First-principles data

| Crystal | Space group | Case | Theory | Remark | Result |
|---|---|---|---|---|---|
| 4H-SiC | P63mc | vanadium (V, which isn't a vacancy) on Si's site next to a vacancy of Si, on the hexagonal site of Si and the quasi-cubic site of Si, net spin 2 μB at charge -1 and 1 μB at charge -2 | DD-r2SCAN | the spin is unsure; a lower electronic state was found; such values missed their lab check | Franck–Condon shift d<sub>FC</sub> in charge state -1, from the geometry of charge state -2 0.38 eV; S<sub>HR</sub> in charge state -1, from the geometry of charge state -2 8.4; ħΩ (charge -1, -1/-2 configuration coordinate) 38 meV; Franck–Condon shift d<sub>FC</sub> in charge state -2, from the geometry of charge state -1 0.44 eV; S<sub>HR</sub> in charge state -2, from the geometry of charge state -1 8.3; ħΩ (charge -2, -1/-2 configuration coordinate) 46 meV |
| ferroelectric orthorhombic HfO<sub>2</sub> | - | O-site C (CO), at the O site with 4 Hf neighbors (average distance 2.18 Å), spin moment 0 μB in the +6 charge state and 1 μB in the +5 charge state, with the +5 charge state in a metastable structure | HSE06 | it has rearranged away from the named sites; one charge is never the lowest (negative U); an unsure charge correction; a lower structure may be missing; such values missed their lab check | Franck–Condon shift d<sub>FC</sub> in charge state +6, from the geometry of charge state +5 1.23 eV; S<sub>HR</sub> in charge state +6, from the geometry of charge state +5 35; ħΩ (charge +6, +6/+5 configuration coordinate) 30 meV; Franck–Condon shift d<sub>FC</sub> in charge state +5, from the geometry of charge state +6 1.06 eV; S<sub>HR</sub> in charge state +5, from the geometry of charge state +6 30; ħΩ (charge +5, +6/+5 configuration coordinate) 29 meV |